{"compound": "cubic BAs", "space_group": "F-43m", "system": "Cr on B's site, net spin 2 μB at charge +1 and 3 μB at charge 0", "method": "DD-r²SCAN", "remark": "may be a broken-symmetry spin state", "ΔQ in the one-dimensional configuration coordinate diagram (+1/0) [amu^½ Å]": 2.66, "maximum atomic displacement between charge states +1 and 0 [Å]": 0.20}